transition-state theory on HSE06-D3(BJ)//r2SCAN+rVV10 predicts that the reaction OH* + OctSH → C8H17S* + H2O (OctSH = 1-octanethiol) on non-crystalline SiO<sub>2</sub> with 4.1 surface OH groups per square nanometer (2.90 nm² periodic slab, gas held at 10 Pa) (remark: r2SCAN+rVV10 missed its lab check on sticking probabilities; one patch of a glass that a learned potential made; the slab has a lower form) has an Arrhenius activation energy for reaction from the adsorbed state (250 °C) of 1.76 eV, a log10 of the first-order rate constant for reaction of the adsorbed species, in s⁻¹, at 250 °C of -5.8, a log10 of the backward rate constant (s⁻¹) at 250 °C of -1.7 and a lg of the reactive collision probability at the surface at 250 °C of -13.9.